Computed values

amorphous phase of In-Ga-Zn-O with 2:1:2 cation stoichiometry, metal with a share of the trapped electrons at an O vacancy (charge 0); r²SCAN (remark: such values missed their lab check, which had only other elements; a learned potential made the glass; some sites may ionize in a larger cell); size of the quadrupole coupling C_Q of ¹¹⁵In (mean over the 5 sites where it's bonded to 5 O): 149 MHz